Simulation summary

We ran GGA-PBEsol on rhombohedral Rb2Sr(TeO3)2 (space group R-3, No. 148) and found that its density ρ is 4.57 g cm⁻³.

When Y2AsO4(N3) (space group P-1) is calculated with r²SCAN+rVV10, the density ρ is 4.12 g cm⁻³.

When rhombohedral CsGdS2 (space group R-3m, No. 166) is calculated with r²SCAN+rVV10, the density ρ is 5.02 g cm⁻³, the energy above the convex hull of competing phases is -162 meV atom⁻¹ and the cohesion energy is 4.94 eV/atom.

When tetragonal Sn2OS (space group P4/nmm, No. 129) is calculated with optB86b-vdW, the density ρ is 5.36 g cm⁻³ and the energy above the convex hull of competing phases is 57 meV atom⁻¹.

When cubic Y3SnC (space group Pm-3m, No. 221) is calculated with r²SCAN, the density ρ is 5.66 g cm⁻³ and the total density of states (TDOS) at E_F is 0.44 per eV per atom.

When PdAu2O4 (space group I41/a) is calculated with r²SCAN, the density ρ is 10.57 g cm⁻³, the energy above the convex hull of competing phases is 49 meV atom⁻¹ and the cohesion energy is 3.44 eV/atom.

We ran r²SCAN on monoclinic TiNb2 (space group C2/m, No. 12) and found that its density ρ is 7.31 g cm⁻³, its energy above the convex hull of competing phases is 30 meV atom⁻¹, its cohesion energy is 5.82 eV/atom and its total density of states (TDOS) at E_F is 1.32 per eV per atom.

When rhombohedral KYS2 (space group R-3m, No. 166) is calculated with r²SCAN+rVV10, the density ρ is 3.13 g cm⁻³, the energy above the convex hull of competing phases is -213 meV atom⁻¹ and the cohesion energy is 5.06 eV/atom.